| Formula | Case | Functional | Remark | Result |
|---|---|---|---|---|
| gaseous TiFCl | name: chlorofluorotitanium | CCSD(T)//ωB97X-D3(BJ) | not checked against measurements; spin-contaminated | vertical electron affinity 1.16 eV |
| gaseous MoCl3I | name: trichloroiodomolybdenum | ωB97M-V//ωB97X-D3(BJ) | not checked against measurements; probably a little low, as the bonds to iodine come out too short | vertical electron affinity 2.23 eV; anion vertical detachment energy 3.64 eV |
| gaseous NiF3 | name: nickel trifluoride | B2GP-PLYP-D3(BJ)//ωB97X-D3(BJ) | not checked against measurements; an electronic state is unsure | vertical electron affinity 4.60 eV; adiabatic electron affinity 5.07 eV |
| gaseous CoFCl | name: chlorofluorocobalt | B2GP-PLYP-D3(BJ)//ωB97X-D3(BJ) | not checked against measurements; spin-contaminated | vertical electron affinity 2.10 eV; adiabatic electron affinity 2.12 eV; anion vertical detachment energy 2.20 eV |
| gaseous VI4 | name: vanadium tetraiodide | B2GP-PLYP-D3(BJ)//ωB97X-D3(BJ) | not checked against measurements; probably a little low, as the bonds to iodine come out too short | vertical electron affinity 2.98 eV |
| gaseous IrO2F | name: fluorodioxoiridium | ωB97M-V//ωB97X-D3(BJ) | not checked against measurements; unsure, as CCSD(T) disagrees | vertical electron affinity 2.46 eV |
| gaseous FeI3 | name: iron triiodide | B2GP-PLYP-D3(BJ)//ωB97X-D3(BJ) | not checked against measurements; probably a little low, as the bonds to iodine come out too short | vertical electron affinity 3.93 eV; anion vertical detachment energy 4.32 eV |
| gaseous Mo(NtBu)2H | name: bis(tert-butylimido)hydridomolybdenum | r2SCAN-D4//ωB97X-D3(BJ) | not checked against measurements; lacks the spin-orbit correction | vertical electron affinity 0.75 eV |